intermetallic Mg₄Y₅Zn (space group P4/mmm) by WC -> density of states within about 0.4 eV of the Fermi energy 1.040 states/eV per atom
intermetallic Mg₃TaIr₄ (space group P4/mmm) by OFR2 -> density of states within about 0.4 eV of the Fermi energy 0.249 states/eV per atom
AlB2-type zirconium diboride, iridium-on-zirconium substitution (IrZr), 1 in every 8 substituted by DFT (r2SCAN) -> density of states within about 0.4 eV of the Fermi energy 0.216 states/eV per atom
Sc2PdCu (space group Fm-3m) by rev-vdW-DF2 -> density of states within about 0.4 eV of the Fermi energy 0.763 states/eV per atom
RhAg5Au3 (space group Imm2) by DFT-PBEsol -> density of states within about 0.4 eV of the Fermi energy 0.502 states/eV per atom, ΔH_mix relative to RhAu₈ (I4/mmm) and RhAg₈ (I4/mmm) -42.85 meV per atom
Pt5Pd (space group P4/mmm), Li substituting for Pd, 1 in 4 by DFT-PBEsol -> density of states within about 0.4 eV of the Fermi energy 1.416 states/eV per atom
Co₉B₂Si₄ (space group I4̄2m), neutral vacancy on the cobalt sublattice (VCo) (4-fold site), periodic cell with 30 atoms by DFT-PBEsol -> density of states within about 0.4 eV of the Fermi energy 0.864 states/eV per atom, spin polarisation in the vicinity of the Fermi level -7.36 %, total magnetic moment per cell 2.708 μ_B, largest on-site spin moment 0.305 μ_B
intermetallic Pt₅Zn₃ (space group Cmmm), mercury-on-zinc substitution (HgZn) (next to 8 Pt and 4 Zn), 16.7% Hg-doped by SCAN -> density of states within about 0.4 eV of the Fermi energy 0.503 states/eV per atom
Ti₄Si₃Ge (space group P2/m), neutral vacancy on the silicon sublattice (VSi) (site 3 of 3), periodic cell with 32 atoms by r²SCAN+D3(BJ)-ATM -> density of states within about 0.4 eV of the Fermi energy 0.601 states/eV per atom
intermetallic Ba₄Ca₅ (space group I4/mmm), lanthanum-on-barium substitution (LaBa), 1 in every 12 substituted by DFT (r2SCAN) -> density of states within about 0.4 eV of the Fermi energy 1.468 states/eV per atom
zirconium gallium carbide Zr₅Ga₂C₃ (space group C2/m), titanium-on-zirconium substitution (TiZr) (site 1 of 3), 1 in every 15 substituted by SG4 -> density of states within about 0.4 eV of the Fermi energy 0.341 states/eV per atom
intermetallic Pt₃Cu₄Al (space group R3m), manganese-on-copper substitution (MnCu) (site 4 of 4), 6.25% Mn-doped by DFT-PBEsol -> density of states within about 0.4 eV of the Fermi energy 0.559 states/eV per atom, spin polarisation in the vicinity of the Fermi level 0.88 %, total magnetic moment per cell 4.386 μ_B, largest on-site spin moment 3.664 μ_B